DFT results

Compound; Space group; Theory; Static dielectric constant
As2Rb2Ti; Ibam; r²SCAN+rVV10; 14.8
ordered TlI1.5Br0.5; C2/m; r²SCAN+rVV10; 34.1
NbO4Sb; Cc; r2SCAN meta-GGA; 47.0
CdRbScTe3; Cmcm; r2SCAN meta-GGA; 19.2
HgK6Se4; P63mc; r²SCAN+rVV10; 7.5
LiBiSe2; R-3m; r²SCAN+rVV10; 93.1
Li2PtSe2; Cmc21; r²SCAN+rVV10; 15.7
CsO8P2Ta; C2/m; r2SCAN meta-GGA; 8.6